Computed values

Ca<sub>2</sub>Li<sub>3</sub> (P-3m1); WC; formation energy: 0.13 eV per atom
moissanite-6H (carborundum), +0.8% equibiaxial strain in (0001); DD-PBE0; calculated smallest direct gap: 4.079 eV [experiment: unstrained SiC (3C, F-43m): smallest direct gap = 6.0 eV (298 K)]
In<sub>4</sub>PAsSb<sub>2</sub> (Pmm2); DFT-PBEsol; elastic Debye temperature: 218.6 K
RuO2 (P42/mnm), -0.75% biaxial strain in the (001) plane; DFT-r2SCAN; density of states within about 0.2 eV of the Fermi level: 0.494 states/eV per atom; energy relative to the unstrained cell: 1.644 meV/atom; mean in-plane stress, positive in tension: -3.443 GPa
Zn<sub>3</sub>Ir (I4/mmm); DFT-HSE06; formation energy: -0.28 eV per atom
LiCrSe<sub>2</sub> (R3m); DFT-PBEsol (remark: doubtful); hole mass (harmonic mean over directions): 2.873 m_e
B<sub>2</sub>NP (I-42d), under uniaxial strain of +2% in the [100] direction; vdW-DF-cx; energy relative to the unstrained cell: 4.696 meV/atom; uniaxial stress, positive in tension: 8.707 GPa
Ti<sub>3</sub>TaO<sub>7</sub> (C222<sub>1</sub>); DFT-PBEsol; density of states within about 0.4 eV of the Fermi level: 0.618 states/eV per atom; spin polarisation near the Fermi level: 30.63 %; largest spin moment on one atom: 0.374 μB
dinickel germanide (Ni<sub>2</sub>Ge) (P6<sub>3</sub>/mmc); DFT (LDA) (remark: without LO-TO splitting); highest zone-center phonon frequency: 307 cm⁻¹
CGe<sub>9</sub>Si<sub>2</sub> (P3m1); DFT-r2SCAN; density of states within about 0.4 eV of the Fermi level: 0.075 states/eV per atom
CaPt<sub>2</sub>Ge<sub>2</sub> (I4/mmm); r2SCAN+SOC; density of states within about 0.2 eV of the Fermi level: 0.483 states/eV per atom
Cs2BaCaZnSe4 (Cm); mBEEF; formation energy: -1.56 eV per atom
MgScNS (P4/mmm); DFT-r2SCAN; volume: 14.3 Å³ per atom
HfV<sub>4</sub>Se<sub>10</sub> (P-3m1); DFT-r2SCAN; net magnetic moment: 0.29 μB per atom
bismuthinite (bismuth sulphide), uniaxially strained by -2.4% along [001], zero transverse strain; DD-RSH-CAM+SOC; calculated band gap: 1.36 eV [experiment: unstrained Bi2S3 (Pnma): band gap = 1.3 eV (298 K)]
AgInTe<sub>2</sub>O<sub>8</sub> (C2/m); RPA@r2SCAN; formation energy: -0.96 eV per atom
rhombohedral dibismuth tritelluride; PET-OMat-S+D3(BJ) (machine-learned potential); lowest optical phonon at the zone centre (negative if imaginary): 37.86 cm⁻¹
PbGa<sub>2</sub>S<sub>2</sub>Se<sub>2</sub> (Cccm); r2SCAN+rVV10; mean electron effective mass: 0.37 electron masses
CdMnSe2 (Pmm2); AK13 (remark: not the ground state); mean electron effective mass: 0.17 electron masses
Sc<sub>3</sub>Ga<sub>2</sub>N<sub>5</sub> (R-3m); BLYP (remark: doubtful: it includes the strain energy of another functional's geometry); formation energy: -1.26 eV per atom
LiAlSn<sub>2</sub>O<sub>6</sub> (R3); N12; mean electronic relative permittivity: 3.883; long-wavelength refractive index (mean over directions): 1.970; birefringence (extraordinary less ordinary index): -0.007
Ni<sub>2</sub>Co<sub>3</sub> (I4/mmm); MS1 (remark: doubtful: it includes the strain energy of another functional's geometry); formation energy: -0.02 eV per atom
Ta<sub>3</sub>VMo<sub>2</sub> (P4/mmm); SCAN; formation energy: -0.13 eV per atom
NbTi3Ge2 (I4mm); optB88-vdW; formation energy: -0.50 eV per atom